First-principles data

CaMgSTe [Amm2] by vdW-DF-cx → conduction-band effective mass 0.21 m₀
AuCd₂GaS₄ [I-42m], keeping the AgCd₂GaS₄ lattice by DFT-HSE06 → conduction-band effective mass 0.15 m₀
BaMgO₆TaY [F-43m] by DFT-r2SCAN → conduction-band effective mass 0.73 m₀
Al₂Cd₂S₂Se₃ [P-3m1] by rev-vdW-DF2 → conduction-band effective mass 0.14 m₀